Computed values

Q: What does HSE06+D3 give for C₆H₇NO₃ (space group P2₁/m, #11)?
A: The length of lattice vector a is 5.809 Å, the lattice parameter b is 6.301 Å, the lattice constant c is 8.725 Å, the ρ_calc is 1.470 g/cm^3, the avg. NN distance r_NN is 1.172 Å and the angle β between the conventional lattice vectors a and c is 93.09 degrees.

Task: estimate the DFT-PBEsol result for Ba2ScTaO6 (space group P4/mmm) (-1% uniaxial strain along [001]).
Answer: length of lattice vector a 4.093 Å, lattice constant c 8.195 Å, ρ_calc 7.215 g/cm^3, avg. NN distance r_NN 2.160 Å, shortest O–neighbor distance in the first coordination shell 1.939 Å and distance from O to its farthest first-shell neighbor 2.159 Å

Task: estimate the DFT (r2SCAN) result for Mg₄IrPtAl₂ (space group P-6m2, #187) (+1% biaxial strain parallel to (0001)).
Answer: length of lattice vector a 4.366 Å, lattice constant c 8.591 Å, ρ_calc 6.306 g/cm^3, avg. NN distance r_NN 2.679 Å, shortest Pt–neighbor distance in the first coordination shell 2.520 Å and distance from Pt to its farthest first-shell neighbor 2.520 Å

Task: estimate the DFT (r2SCAN) result for V3PbC (space group Cmcm).
Answer: average volume per atom 14.3 Å^3/atom